DFT results

Within r2SCAN meta-GGA, the recoil ejection of O from the surface of Si0.5Ge0.5(100) (2×1), H-capped on every dimer atom, with 6.5 nm⁻² of extra O added (θ = 0° kick along the outward normal to O, anchored by 1 O-Ge and 1 O-Si bonds, 1.23 Å below the highest atom, 1.22 nm² cell, 0 K) is found to have a pre-recoil O–Ge bond distance between the kicked species and the surface of 1.82 angstrom, a pre-recoil O–Si bond distance between the kicked species and the surface of 1.61 angstrom and a Bader effective charge of the struck oxygen atom before momentum transfer of -1.44 e.